| formula | symmetry | system | method | remark | result |
|---|---|---|---|---|---|
| CH3CH* on Ni(111) | - | - | rev-vdW-DF2 | - | shortest C–Ni bond length between adsorbate and surface 1.91 Å; shortest H–Ni bond length between adsorbate and surface 1.65 Å; maximum C-H bond length within the adsorbate 1.20 Å; d_C–C of the adsorbed species 1.52 Å |
| interstitial hydrogen in amorphous indium zinc oxide (In:Zn = 1:5) | - | 150-atom sample no. 1 | r2SCAN | a learned potential made the glass; not checked against measurements; the RPA puts such levels lower in energy; the trap may ionise in a larger cell | thermodynamic (+1/-1) level measured downwards from the conduction band minimum, with the site optimized separately for each charge state -0.89 eV |
| the gas-phase dissociative ionization e⁻ + TeEt2 → TeEt + C2H5⁺ + 2 e⁻ | - | - | r²SCAN-D4//ωB97X-D3(BJ) | not checked against measurements | thermodynamic threshold energy at 0 K 10.21 eV |
| hydroxylated monoclinic ZrO2(-111) surface (4.5 bridging OH/nm²) | - | O atom (bonded to C, and to Zr of the surface; accepting an H bond from O) of intact adsorbed acetylacetone (enol), coverage 0.75 per nm² | r²SCAN on r²SCAN+rVV10 geometries | at best metastable, as a reacted form is lower; a bond of the surface opens | Q_Bader of O (ground state) -1.26 e; final-state partial charge on O from Bader analysis, including the charge of the core hole -0.74 e; ΔN_Bader of the adsorbate (core-hole state minus ground state, overestimates charge transfer) 0.27 |
| amorphous InGaZnO4 | - | O atom (bonded to 1 In and 2 Zn; 3.72 Å from the defect) at an O vacancy holding two H (charge 0; as two H on metals; the missing O was bonded to 2 In, 1 Ga and 1 Zn; nearest metals In at 2.1 Å, Zn at 2.2 Å, Ga at 2.3 Å, In at 2.6 Å and Zn at 3.0 Å) | HSE06 on r²SCAN geometries | such values missed their lab check; a learned potential made the glass | ¹⁷O quadrupole coupling C_Q (eQV_zz/h) 3.12 MHz |
| CH3C(N)CH2O* + O* → CH3C(N)CHO* + OH* on Cu(111) | - | - | harmonic transition-state theory on optB88-vdW//rev-vdW-DF2 | the same calculation in rev-vdW-DF2 missed its lab check on barriers | lg(kf/s⁻¹) at 200 °C, site-normalised, unit coverages 5.7; lg(kf/s⁻¹) at 300 °C, site-normalised, unit coverages 6.9; lg(kf/s⁻¹) at 400 °C, site-normalised, unit coverages 7.7; log10 of the reverse reaction rate per site in s⁻¹ at unit coverages and 300 °C 2.9 |
| gas-phase reaction Nb(NtBu)F3 → Nb(NtBu)F2 + F | - | - | a collision-limit estimate on CCSD(T)//PBE0-D3(BJ) | not checked against measurements | log10 of an upper bound on the high-pressure rate constant in s⁻¹ at 200 °C -47.4; log10 of an upper bound on the high-pressure rate constant in s⁻¹ at 300 °C -36.0; log10 of an upper bound on the high-pressure rate constant in s⁻¹ at 400 °C -28.0 |
| reaction Ru(cymene)(chd)* → Ru(cyclo[C(C(CH3)2)CHCHC(CH3)CHCH])(chd)* + H* on Ru(0001) precovered with 5.0 H per nm² | - | 1.59 nm² cell, chd: 1,3-cyclohexadiene, cymene: p-cymene | harmonic transition-state theory on r²SCAN+rVV10//rev-vdW-DF2 | the same calculation in rev-vdW-DF2 missed its lab check on clean surfaces' barriers; the search may have missed a lower arrangement of the layer; may be too fast, as any rise to the separated fragments isn't counted | log₁₀ of the forward rate constant kf (s⁻¹) at 200 °C 11.0; log₁₀ of the forward rate constant kf (s⁻¹) at 300 °C 11.3; log₁₀ of the forward rate constant kf (s⁻¹) at 400 °C 11.6 |
| α-quartz SiO2 | - | hydrogen at an interstitial site, in its lowest form at each charge | DD-r²SCAN | not checked against measurements | defect relaxation volume in charge state +1 at EF = E_VBM -1.7 Å3; defect relaxation volume in charge state +1 at EF = E_CBM 19.0 Å3; linear strain dependence of the formation energy under in-plane biaxial tension on (001), defect charge +1, Fermi level pinned at the valence band edge 12 meV/%; strain sensitivity of the defect formation energy under [100] uniaxial tensile stress, signed minimum over orientations (q = +1, Fermi level at VBM) -6 meV/%; formation energy change per unit tensile strain under [100] uniaxial stress, highest value over orientations, q = +1, EF at the valence band maximum 11 meV/% |
| gas-phase reaction B(NEtMe)3 → B(NHMe)(NEtMe)2 + C2H4 | - | - | ωB97M-V//PBE0-D3(BJ) | not checked against measurements | heat of reaction at 298 K (ΔH, negative if exothermic) 76.2 kJ mol⁻¹; ΔG_rxn at 298 K and 1 bar 22 kJ mol⁻¹; ΔG_rxn at 500 K and 1 bar -16 kJ mol⁻¹; ΔG_rxn at 700 K and 1 bar -54 kJ mol⁻¹ |
| Yb-doped tetragonal (P42/nmc) Hf0.5Zr0.5O2 with Yb on 18.8% of cation sites and compensating vacancies on 4.69% of O sites | - | stress-free, one quasi-random Hf13Zr13Yb6O61 cell | r²SCAN+rVV10 | nearer to cubic than to tetragonal | volume per cation 33.50 Å3 |
| gaseous SnF(dmamp) | - | name: (1-dimethylamino-2-methyl-2-propoxo)fluorotin | ωB97M-V//ωB97X-D3(BJ) | - | Sn 5s character of the orbital vacated on vertical ionization 27 %; Sn 5p character of the orbital vacated on vertical ionization 25 %; O 2p character of the orbital vacated on vertical ionization 21 %; C 2p character of the orbital vacated on vertical ionization 9 %; F 2p character of the orbital vacated on vertical ionization 6 %; N 2p character of the orbital vacated on vertical ionization 6 % |
| Si | - | nitrogen at an interstitial site, charge 0, spin 1/2, about Cs symmetry, nucleus: Si with 1 N at 1.78 Å and 4 Si at 2.33 to 2.65 Å, 2.65 Å from the atom with the most spin | HSE06 | - | Voronoi spin population of the atom 0.026 electrons; s-orbital spin population in the atom's PAW sphere 0.002 electrons; p-orbital spin population in the atom's PAW sphere -0.003 electrons; d-projected spin magnetization within the atom's PAW sphere 0.007 electrons |
| gas-phase dissociation ZrCl(OMe) → Zr(OMe) + Cl | - | - | B2GP-PLYP-D3(BJ)//ωB97X-D3(BJ) | not checked against measurements; a ground state's spin is unsure; spin-contaminated | bond dissociation energy at 0 K 5.19 eV |
| Ti3AlC(001)/monoclinic HfO2(001)/Ti3AlC(001) | - | added Al atom (bonded to 4 O at 1.77 to 1.82 Å; 2.8 Å into the monoclinic HfO2(001) from the electrode's outer plane) at Al on Hf's site (2.8 Å into the monoclinic HfO2(001) from the electrode's outer plane) in a stack | r²SCAN ΔSCF | atoms' shifts narrowly missed their lab check; one small model of the interface; the stack's own moments are left out | EB(Al 2p) relative to EF, calibrated to one measured peak 75.30 eV |
| all-amorphous La2O3-on-HfO2 stack | - | model's 28 O atoms bonded to four La in the amorphous La2O3 in a stack | PBEsol on HSE06 geometries | atoms' shifts narrowly missed their lab check; one small model of the interface | mean initial-state ΔBE(O 1s) relative to the a-La2O3 interior average 0.05 eV; lowest initial-state O 1s BE shift with respect to the average line position inside the a-La2O3 -0.14 eV; maximum initial-state O 1s binding energy minus the corresponding average inside the amorphous La2O3 0.33 eV |
| alpha-Ga2O3 | R-3c, No. 167 | chromium at the gallium position, in the growth that favours it most, with chemical potentials relative to the elements of -1.13 eV for Cr and -0.17 eV for Ga | r²SCAN with HSE06 band edges | not checked against measurements | charge-state +3 formation energy (EF at the VB maximum) -3.92 eV; charge-state +2 formation energy (EF at the VB maximum) -3.01 eV; charge-state +1 formation energy (EF at the VB maximum) -1.78 eV; charge-state 0 formation energy (EF at the VB maximum) 0.12 eV; defect formation energy at mid-gap 0.12 eV |
| gas-phase reaction Ga(OEt) → Ga(OH) + C2H4 | - | - | r²SCAN-D4//PBE0-D3(BJ) | not checked against measurements | heat of reaction at 298 K (ΔH, negative if exothermic) 61.0 kJ mol⁻¹ |
| non-crystalline Si3N4 with 4.3 surface NH2 and 4.3 surface NH per square nanometer | - | MoO2Br2 adsorbed on a full inhibitor layer of acetic acid (bound by AcOH + NH2* → C2H3O2* + NH3; 4.3 per nm²), less one molecule per cell,, 1.16 nm² cell | transition-state theory on optB88-vdW//r²SCAN+rVV10 | not checked against measurements; one patch of a glass that a learned potential made; the slab has a lower form; with estimated vibrations | Arrhenius activation energy of molecular desorption at 400 °C 1.30 eV; log10 k_des (k_des in s⁻¹) for desorption of the intact molecule at 250 °C 5.3; log10 k_des (k_des in s⁻¹) for desorption of the intact molecule at 400 °C 8.1; log10 k_des (k_des in s⁻¹) for desorption of the intact molecule at 550 °C 9.9 |
| F in place of one Si atom in the top plane of the Ru/Si-terminated CsCl-type RuSi(110) surface | - | F relaxes off the site | r²SCAN+rVV10 on rescaled rev-vdW-DF2 geometries | the same calculation in rev-vdW-DF2 missed its lab check on pure metals | substitution energy of F for Si (F referenced to gas-phase HF minus ½ H2, Si to solid Si) 1.37 eV; ΔE_seg (this site minus the equivalent site at 4.2 Å depth) -2.40 eV |
| an isolated pair of neutral Sr and Ir atoms | - | lowest electronic state found, spin-unrestricted | scalar-relativistic r²SCAN | - | total spin squared ⟨S²⟩ at an interatomic distance of 1.4 Å 0.76; total spin squared ⟨S²⟩ at an interatomic distance of 1.5 Å 0.76; total spin squared ⟨S²⟩ at an interatomic distance of 1.6 Å 0.76; total spin squared ⟨S²⟩ at an interatomic distance of 1.8 Å 0.76; total spin squared ⟨S²⟩ at an interatomic distance of 2 Å 0.76; total spin squared ⟨S²⟩ at an interatomic distance of 2.2 Å 0.77 |
| ThCr2Si2-type BaNi2As2 | - | r2SCAN structure | r²SCAN + Boltzmann transport with a constant mean free path | this method missed its lab check; a component's sign depends on the scattering that is assumed; the bands' parts of the mean Hall coefficient nearly cancel, so unequal scattering could change even its sign; so anisotropic that a polycrystal's value can lie far from the mean | weak-field ordinary Hall coefficient at 295 K with the magnetic field along the a axis -0.884 ×10⁻¹⁰ m³/C; low-field ordinary Hall coefficient RH at 295 K for B ∥ c 0.485 ×10⁻¹⁰ m³/C; ordinary RH at 295 K (low-field limit, directional average, negative if electron-like) -0.428 ×10⁻¹⁰ m³/C |
| amorphous phase of In-Ga-Zn-O with 1:1:2 cation stoichiometry | - | Zn atom (bonded to 4 O; 3.18 Å from the defect) at an O vacancy (charge +2; the missing O was bonded to 2 In and 2 Zn; nearest metals Zn at 1.7 Å, In at 2.6 Å, Ga at 3.0 Å, Zn at 3.1 Å and Zn at 3.2 Å) | LAK on r²SCAN geometries | such values missed their lab check; a learned potential made the glass; includes a lasting rearrangement of the glass | nuclear quadrupole coupling constant C_Q of ⁶⁷Zn -28.8 MHz |
| surface step NH(ads) → H(ads) + N(ads) on C54-phase TiSi2(111) with Si termination | - | - | RPBE//rev-vdW-DF2 | not checked against measurements | ΔEr (each adsorbed species calculated separately) -0.04 eV |